reaction Mo(acac)* + O* → Mo* + CH3C(O)2CHC(CH3)O* on Mo(110), acac: acetylacetonate
functional: rev-vdW-DF2
remark: this method missed its lab check; only an estimate, as no saddle converged
reaction barrier referenced to the separately adsorbed reactants: 1.32 eV